{"formula": "gas-phase reaction WO(OH)2F2 + H2O → WO(OH)3F + HF", "xc": "CCSD(T)//ωB97X-D3(BJ)", "remark": "the same calculation in ωB97M-V missed its lab check on transition metals' reaction enthalpies", "Δ_rH(298 K) [kJ/mol]": 23.7}
{"formula": "isolated Ni atom adsorbed on the basal plane of single-layer 1T-ZrS2", "xc": "transition-state theory on r2SCAN+rVV10", "remark": "this method missed its lab check on barriers", "single-path hopping rate in the most favourable direction at 25 °C [s⁻¹]": 4.7e-06, "single-path hopping rate in the most favourable direction at 100 °C [s⁻¹]": 0.019, "single-path hopping rate in the most favourable direction at 250 °C [s⁻¹]": 250, "single-path hopping rate in the most favourable direction at 400 °C [s⁻¹]": 48000}
{"formula": "zinc-blende SiGe", "sg": "F-43m", "case": "P on Ge's site next to a vacancy of Si, an ordered alloy, charge +1, C3v symmetry, local vibrational mode: the only one, 2-fold degenerate", "xc": "RPBE at r2SCAN's lattice", "ω_harm (64-site cell, 1 k-point) [cm⁻¹]": 433}
{"formula": "interfacial N dangling bond backed by two Si and one Al, with F added, in Si3N4 on the polar faces of Al0.25Ga0.75N", "case": "d = 1.1 Å into a-Si3N4 from the metal-polar (0001) Al0.25Ga0.75N interface (#1)", "xc": "HSE", "remark": "one site in one model; the site was built around H, so may be tight; a lower structure may be missing; the passivant doesn't stay bonded at the defect; the defect moves or rebonds away from this site; not checked against measurements", "E_B for F relative to F_i 4.7 Å into a-Si3N4 (E_F at Al0.25Ga0.75N midgap, E_B > 0 bound) [eV]": -0.98, "F dissociation energy to an interstitial site 4.7 Å into a-Si3N4, E_F at the Al0.25Ga0.75N CBM (positive if bound) [eV]": -1.01}
{"formula": "SiC", "sg": "F-43m", "case": "interstitial Al at the Si core of the Lomer edge dislocation, Burgers vector 1/2⟨110⟩, line along ⟨110⟩, glide plane (001), core structure: 5/7 ring, one defect per 12.3 Å of line", "xc": "HSE06 on r2SCAN geometries", "remark": "the same calculation in r2SCAN missed its lab check in Si; the crystal between the cell's cores is strongly sheared", "E_b to the dislocation (E_b > 0 attractive), E_F at midgap, q_core = +1, q_bulk = +3 [eV]": 3.10, "dislocation binding energy of the defect with charge +3, positive if attractive [eV]": 3.08}
{"formula": "gas-phase reaction PtCl2(CO)2 + CH3CH2OH → Pt(CH3CH2O)Cl(CO)2 + HCl", "xc": "ωB97X-D3(BJ)", "reaction entropy ΔS_r (298 K, 1 bar) [J/(mol K)]": -23.0, "zero-point energy difference (products minus reactants) [kJ/mol]": -10.0}
{"formula": "α-cristobalite SiO2(101) with 4.9 single silanols per nm²", "case": "etch step (*O)3Si(SH) + H2O(g) → (*O)2Si(OH)(SH) + *OH (H2O breaking the Si-O back bond), 1.63 nm² cell", "xc": "r2SCAN+rVV10", "ZPE correction to E_a (adsorbed state → TS) [eV]": -0.06, "ΔE_ZPE of adsorption into the pre-reaction state [eV]": 0.11}
{"formula": "amorphous In-Ga-Zn-O (In:Ga:Zn = 1:4:1)", "case": "Ga atom (bonded to 4 O; 3.03 Å from the defect) at an O vacancy holding two H (charge 0; as two H on metals; the missing O was bonded to 3 Ga; nearest metals Ga at 2.1 Å, Ga at 2.3 Å, Ga at 2.9 Å, Zn at 3.0 Å and Ga at 3.2 Å)", "xc": "LAK on r2SCAN geometries", "remark": "such values missed their lab check; a learned potential made the glass; includes a lasting rearrangement of the glass", "⁷¹Ga quadrupolar coupling constant C_Q [MHz]": -17.6}
{"formula": "In-adatom-stabilized clean InN(0001)-(2×2) surface", "case": "reaction C3H8(g) → CH(CH3)2* + H* (dissociative adsorption; CH(CH3)2 goes to the In adatom and H to the In rest atom) at an adatom and the nearest rest atom (bare In and bare In), lateral cell area of 1.30 nm²", "xc": "transition-state theory on RPBE//r2SCAN+rVV10", "remark": "r2SCAN+rVV10 missed its lab check on barriers; its electronic state is in doubt; the path was followed in a higher electronic state", "log10 of the gas-surface reaction rate in s⁻¹ per free site at a reactant gas pressure of 1 Torr and 400 °C": -12.9, "log10 of the gas-surface reaction rate in s⁻¹ per free site at a reactant gas pressure of 1 Torr and 550 °C": -10.1, "log10 of the gas-surface reaction rate in s⁻¹ per free site at a reactant gas pressure of 1 Torr and 700 °C": -8.2}
{"formula": "GaInO4Zn", "sg": "P2/m, monoclinic", "case": "zinc-vacancy pair (ZnGa–VGa), ordered cation arrangement, net magnetization 4 μB (q = +2), 3 μB (q = +1)", "xc": "HSE", "remark": "the same atoms are lower as another defect; such barriers missed their lab check, and real ones can be far lower", "classical hole capture barrier at charge +1 from the configuration coordinate diagram [eV]": 0.12}
{"formula": "interstitial O in amorphous In-Ga-Zn oxide (In:Ga:Zn = 2:1:2)", "case": "at a site where it rests at charge 0 as a peroxide ion, with O bonded to Ga at 2.12 Å, In at 2.23 Å, and O bonded to Ga at 1.94 Å, Zn at 1.97 Å", "xc": "HISS", "remark": "a learned potential made the glass; not checked against measurements, and a related check on crystals missed; a single hole may be bound too weakly; one site in one model; includes a lasting rearrangement of the glass", "(-/0) defect level below the bottom of the conduction band [eV]": 0.86, "(2-/-) defect level below the bottom of the conduction band [eV]": 1.88, "(-/0) defect level above the top of the valence band [eV]": 2.45, "(2-/-) defect level above the top of the valence band [eV]": 1.43}
{"formula": "isolated Co adatom on 2 ML of pseudomorphic Ti on Ta(110)", "xc": "transition-state theory on PBEsol", "remark": "not checked against measurements; functionals disagree on its spin; the added element's arrangement is assumed; the prefactor is assumed, and may be tenfold off", "atomic exchange rate per path, adatom with surface atom, at 25 °C [s⁻¹]": 440, "atomic exchange rate per path, adatom with surface atom, at 100 °C [s⁻¹]": 40000, "atomic exchange rate per path, adatom with surface atom, at 250 °C [s⁻¹]": 6.7e+06, "atomic exchange rate per path, adatom with surface atom, at 400 °C [s⁻¹]": 1.2e+08}
{"formula": "Ga substituting for As near the interface of Al2O3 on In0.5Ga0.5As(110)", "case": "interface 1, upper (110) surface of In0.5Ga0.5As adjoining Al2O3: site 3.1 Å within In0.5Ga0.5As, bonded to 2 Ga + 2 In", "xc": "HSE", "remark": "one site in one model; one charge is only metastable; this method missed its lab check", "thermodynamic charge-state transition energy (+1/0) measured from the valence band top of amorphous Al2O3 [eV]": 3.99, "trap level (+1/0) below E_C of a-Al2O3 [eV]": 1.45, "thermodynamic charge-state transition energy (0/-1) from the valence band top of In0.5Ga0.5As [eV]": 0.90, "thermodynamic transition level (0/-1), energy below the conduction band edge of In0.5Ga0.5As [eV]": -0.38, "thermodynamic charge-state transition energy (0/-1) measured from the valence band top of amorphous Al2O3 [eV]": 4.98, "trap level (0/-1) below E_C of a-Al2O3 [eV]": 0.46}
{"formula": "monoclinic O2Zr", "sg": "P2_1/c, monoclinic", "case": "germanium-fluorine pair (Ge_Zr–F_i), charge 0, spin 1/2, about C1 symmetry, nucleus: O with 1 O at 2.07 Å and 3 Zr at 2.10 to 2.16 Å, 2.07 Å from the atom with the most spin", "xc": "r2SCAN on HSE06 geometries", "remark": "a lower, rearranged state exists; in a test radical the isotropic part was over 25% off the all-electron value", "¹⁷O A_iso [MHz]": -68.4, "anisotropic ¹⁷O hyperfine coupling constant b (A∥ = a + 2b) [MHz]": -60.3}
{"formula": "reconstructed, initially unterminated m-HfO2(001) with 2 Br substituting for each O (0.9 per nm²)", "case": "recoil ejection of Br from the surface, outward normal impulse on an outermost bromine atom bound to 1 surface hafnium atom, 1.06 nm² simulation cell at 0 K", "xc": "r2SCAN+rVV10 on r2SCAN geometries", "remark": "not checked against measurements", "energy required to fully detach neutral Br without re-optimisation of any atomic positions [eV]": 5.25}
{"formula": "Nb_6 cluster adsorbed on Al(111)", "case": "unreacted on the surface", "xc": "GGA-PBEsol", "remark": "the same calculation in r2SCAN+rVV10 missed its lab check; a larger cell may hold a lower, longer shape; rests on an intact structure that is metastable against reacting with the surface", "ΔE(upright or heaped − flat-lying) [eV]": 0.24}